Calculated properties

Ta(NtBu)(NEt2)3 adsorbed on bare cubic TaN(100), distorted, coverage 0.43 per nm², intact by r²SCAN+rVV10 (remark: the thin slab distorts; the surface is metastable, as it has a lower form) → shortest bond from adsorbate N to surface Ta 2.15 Å, shortest bond from adsorbate H to surface Ta 2.24 Å, shortest bond from adsorbate Ta to surface N 1.92 Å, largest change in Ta-N bond length on adsorption 0.303 Å, largest change in C-N bond length on adsorption 0.053 Å, largest change in C-H bond length on adsorption -0.018 Å
dissociation of adsorbed CHC into adsorbed C2 and an adsorbed H atom on Si-terminated IrSi(011) (axes b < a < c) by r²SCAN+rVV10//rev-vdW-DF2 (remark: not checked against measurements) → reaction energy (each species adsorbed separately) 0.88 eV
a-HfO₂ with 6.7 F/nm², reaction MoF6 → MoF5* + F* (with one of the surface's O pulled off it and onto the Mo in the product's settled form), 1.19 nm² cell by rev-vdW-DF2//r²SCAN+rVV10 (remark: r2SCAN+rVV10 missed its lab check on barriers; one patch of a glass that a learned potential made; the slab has a lower form) → transition-state energy (relative to the separated reactants) -1.01 eV
bare Mo(110), reaction Si(OH)(OtBu)3 → Si(OH)(OtBu)2* + OtBu* (Si(OH)(OtBu)3 = tris(tert-butoxy)(hydroxy)silane), 1.12 nm² cell by rev-vdW-DF2//r²SCAN+rVV10 (remark: not checked against measurements) → reaction energy (from the separated reactants to the adsorbed products, with the surface annealed) -2.84 eV
amorphous InGaZnO4, In atom (with a share of the trapped electrons; neighbours O at 2.19, 2.33, 2.37 and 2.40 Å; nearest metal Zn at 2.68 Å; 2.04 Å from the defect) at an O vacancy holding one H (charge -1; as H on metal; the missing O was bonded to 1 In, 1 Ga and 2 Zn; nearest metals Ga at 2.0 Å, In at 2.1 Å, Zn at 2.3 Å, Zn at 2.4 Å and In at 3.6 Å) by HSE06 on r²SCAN geometries (remark: such values missed their lab check, which had only other elements; a learned potential made the glass; it may ionize in a larger cell; metals trap two of the electrons, and in HSE06 such forms are almost never as stable as charge +1) → quadrupole coupling C_Q of ¹¹⁵In -330 MHz, field-gradient asymmetry η 0.13
La,Y-codoped polar orthorhombic (Pca2_1) HfO₂ with La on 6.25% and Y on 6.25% of the cation sites and compensating vacancies on 3.12% of the O sites, stress-free, one quasi-random Hf28La2Y2O62 cell, uniform polarization reversal with oxygen crossing the cation planes, through Pbcm by r²SCAN+rVV10 → volume per cation site (at the transition state) 33.62 Å³, calculated band gap (at the transition state) 3.99 eV
OH-terminated amorphous SiO₂ (4.1 OH nm⁻²), reaction O-[C5H13O2Si]* + MoF6 → O-MoF5* + [C5H13O2Si]F at a full inhibitor layer of trimethoxy(propyl)silane (bound by Si(nPr)(OMe)3 + H* → SiC5H13O2* + CH4O; 2.8 per nm²), 1.45 nm² cell by optB88-vdW//r²SCAN+rVV10 (remark: not checked against measurements; an unconfirmed saddle; one patch of a glass that a learned potential made; the slab has a lower form) → transition-state energy (relative to the separated reactants) 0.99 eV, activation barrier (from the adsorbed state) 1.38 eV
the reaction SiClCH3* → CH3* + SiCl* on Cu(111) by harmonic transition-state theory on r²SCAN+rVV10//rev-vdW-DF2 (remark: the same calculation in rev-vdW-DF2 missed its lab check on barriers) → log10 of the forward rate constant in s⁻¹ (200 °C) -0.5, log10 of the forward rate constant in s⁻¹ (300 °C) 1.7, log10 of the forward rate constant in s⁻¹ (400 °C) 3.3, log10 of the backward rate constant in s⁻¹ (300 °C, per site at unit coverages) 7.8